| Compound | Symmetry | System | Method | Remark | Result |
|---|---|---|---|---|---|
| unsupported monoclinic θ-Al2O3(100) film (C2/m, 6 cation layers) | - | indexed on a 11.8 × 2.9 × 5.6 Å cell, 2×1 cell, with 2 × (O replaced by NH) on each face per 33 Å² cell | r2SCAN on r2SCAN+rVV10 geometries | not checked against measurements; sensitive to the arrangement of H | unsigned vacuum potential jump ΔV_vac between opposite faces 0.00 eV |
| Si(100)-2×1 with the dangling bond of every dimer atom saturated by one H | - | etch step (*Si)2(*SiH)Si(CH3) + HCl(g) → (*Si)2SiCl(CH3) + *SiH2 (HCl breaking the Si-Si dimer bond), computational cell spanning 1.18 nm² in the surface plane | transition-state theory on HSE06-D3(BJ)//r2SCAN+rVV10 with a ωB97M-V cluster correction | r2SCAN+rVV10 missed its lab check on barriers | log10 of the rate of passage through the TS in s⁻¹ per free site from the gas-phase reactant at 1 Torr and 25 °C -18.5; log10 of the rate of passage through the TS in s⁻¹ per free site from the gas-phase reactant at 1 Torr and 250 °C -9.3; log10 of the rate of passage through the TS in s⁻¹ per free site from the gas-phase reactant at 1 Torr and 600 °C -4.3; decadic logarithm of the barrier-crossing rate constant in s⁻¹ from the adsorbed state at 25 °C -11.4 |
| reaction Ir(EtCp)(cod)* → Ir(cod)* + (EtCp)* on Ir(111) precovered with 3.7 NH per nm² | - | 1.61 nm² cell, cod: 1,5-cyclooctadiene | harmonic transition-state theory on rev-vdW-DF2 | this method missed its lab check on clean surfaces' barriers; the search may have missed a lower arrangement of the layer; any barrier to entering the layer is left out; the saddle is mainly another motion than the bond's breaking; may be too fast, as any rise to the separated fragments isn't counted | log10 of the reactive sticking coefficient at 300 °C, neglecting site blocking by the layer -7.3 |
| ordered Hf0.5Zr0.5O2 | P-1 | Bi at the Zr position, ordered alloy | HSE06 hybrid DFT | - | nearest-neighbour Bi–O distance, charge state +1 2.06 Å; Δr(Bi) from the lattice site, q = +1 0.04 Å; nearest-neighbour Bi–O distance, charge state -1 2.16 Å; Δr(Bi) from the lattice site, q = -1 0.08 Å |
| adsorbed CO2 on Mo(111) | - | - | detailed balance with unit sticking on RPBE//rev-vdW-DF2 | the same calculation in rev-vdW-DF2 missed its lab check on binding energies | log10 of the desorption rate constant in s⁻¹ at 200 °C 2.6; log10 of the desorption rate constant in s⁻¹ at 300 °C 5.0; log10 of the desorption rate constant in s⁻¹ at 400 °C 6.6 |
| H-loss channel forming SbH(NCO)⁻ in DEA to gaseous SbH2(NCO) | - | - | B2GP-PLYP-D3(BJ)//ωB97X-D3(BJ) | not checked against measurements | thermochemical threshold at 0 K 0.88 eV |
| N on O's site in amorphous InGaZnO4 of low density (5.53 g/cm³) | - | at an O site originally bonded to In at 2.13 Å, In at 2.16 Å, In at 2.22 Å, In at 2.34 Å | HSE06 (relaxed in HSE06) | a learned potential made the glass; not checked against measurements, and a related check on crystals missed; one site in one model | ΔE for filling V_O with ½N2 (q = 0 → -1, EF = E_CBM, negative if favorable) 0.36 eV; ΔE for filling V_O with ½N2 (q = +2 → -1, EF = E_CBM, negative if favorable) -0.94 eV |
| (0001) surface of β-Si3N4 covered by 6.0 NH2 and 6.0 NH per nm² | - | reaction N-H* + SiMe3Cl → N-SiMe3* + HCl (first ligand exchange), cell cross-section 1.50 nm² parallel to the surface | transition-state theory on ωB97M-V//r2SCAN+rVV10 | r2SCAN+rVV10 missed its lab check on barriers | log rate (base 10, s⁻¹ per free site) with the gas at 1 Torr as the initial state, at 100 °C -8.8; log rate (base 10, s⁻¹ per free site) with the gas at 1 Torr as the initial state, at 200 °C -7.1; log rate (base 10, s⁻¹ per free site) with the gas at 1 Torr as the initial state, at 300 °C -6.0; log rate (base 10, s⁻¹ per free site) with the gas at 1 Torr as the initial state, at 400 °C -5.2; log k (base 10, s⁻¹) referenced to the adsorbed state, T = 100 °C -2.7; log k (base 10, s⁻¹) referenced to the adsorbed state, T = 200 °C 0.2 |
| wet-etch step in which aqueous H2PO4⁻ breaks the Ga-O bond of the Ga2O3 cluster model Ga(OH)2(H2O)-OGa(OH)2(H2O) | - | 3 extra explicit H2O, [etchant] = 1 M, incoming ligand coordinates to the metal first | ωB97M-V/SMD//B3LYP-D4 | this method missed its lab check; the metal has fewer neighbors than in many solids, so may react far more easily than its film; the metal may hold too few waters; ωB97M-V's barriers on metals are below measured ones; forms with a further bridge, which can be much lower, were left out | gas-phase electronic contribution to the activation free energy at 25 °C 30.0 kJ mol⁻¹; continuum solvation term of the activation Gibbs energy ΔG‡ at 25 °C -9.9 kJ mol⁻¹; ΔZPE term of the free-energy barrier ΔG‡ at 25 °C -1.0 kJ mol⁻¹; thermal contribution to the activation enthalpy (excluding zero-point energy) at 25 °C -2.9 kJ mol⁻¹; entropy term (-TΔS) of the free energy barrier at 25 °C 5.9 kJ mol⁻¹ |
| Hf(NMe2)4 adsorbed on hydroxylated bixbyite In2O3(111), with 3.4 bridging OH per nm² | - | coverage 0.56 per nm², reacted: HfC8H25N4 (with H from the surface, on In and O) | HSE06-D3//r2SCAN+rVV10 | not checked against measurements; other products may be lower | reaction energy for chemisorption from the gas, with reaction at the surface (negative = exothermic) -2.68 eV |
| ordered Ga0.125Al0.875N | Cm | Cr at the Al position, atomically ordered alloy, substitution at the 4b Wyckoff site, 4 neighbouring N atoms, average site–N distance 1.89 Å | r2SCAN meta-GGA | - | nearest-neighbour Cr–N distance, charge state +3 1.75 Å; Δr(Cr) from the lattice site, q = +3 0.01 Å; nearest-neighbour Cr–N distance, charge state +1 1.87 Å; Δr(Cr) from the lattice site, q = +1 0.02 Å; nearest-neighbour Cr–N distance, charge state 0 1.95 Å; Δr(Cr) from the lattice site, q = 0 0.06 Å |
| SiO2/Ge(001) | - | Ge atom (bonded to 1 H at 1.53 Å and 3 Ge at 2.44 to 2.50 Å; 0.7 Å into the Ge from the interface) in a stack | PBEsol ΔSCF on HSE06 geometries | atoms' shifts narrowly missed their lab check; one small model of the interface | Ge 2p core-electron binding energy shift (ΔCEBE), with the average inside the germanium set to zero -0.05 eV; initial-state ΔBE(Ge 2p) vs. mean line in the Ge interior -0.16 eV; final-state (relaxation) component of the Ge 2p chemical shift referenced to the mean peak position inside the germanium 0.11 eV |
| isolated neutral O–Xe atom pair | - | lowest electronic state obtained, classical binary collision, repulsive part of the potential only, energy in the centre-of-mass frame | scalar-relativistic ωB97M-V | not checked against measurements | momentum-transfer cross section at 100 eV 3.19 Å²; momentum-transfer cross section at 300 eV 1.93 Å²; momentum-transfer cross section at 1000 eV 0.931 Å²; momentum-transfer cross section at 3000 eV 0.425 Å² |
| OH-terminated 4H-SiC(0001) (one OH per surface Si atom) | - | band of the Si-O stretch of OH bonded to Si (mixed with the motion of the slab's own bonds; the lower in wavenumber of 2 such; 11 modes per cell), cell covering 1.0 square nanometres | rev-vdW-DF2 | not checked against measurements; an idealized termination | out-of-plane IR intensity per cell 0.0 km/mol |
| rock salt AlN with Y on 8.33% of the cation sites | - | stress-free, one quasi-random Al44Y4N48 cell | DFT (PBEsol) | the same calculation in r2SCAN+rVV10 missed its lab check | ΔE relative to wurtzite 236.9 meV per formula unit |
| initially bare HfO2(-111) (monoclinic phase), 3.1 O/nm² exchanged, 2 Cl in for every O out | - | simulation cell with a 1.31 nm² cross-section parallel to the surface | r2SCAN+rVV10 | - | average Bader charge, before surface modification, on surface Hf atoms that receive 1 added Cl 2.69 e; post-modification mean Bader charge of surface Hf bound to 1 added Cl 2.68 e; initial mean bond distance to back-bonded O neighbors, intact bonds, for surface Hf that takes up 1 added Cl 2.149 Å; final mean length of surviving Hf–O back bonds at surface Hf coordinated by 1 added Cl 2.129 Å |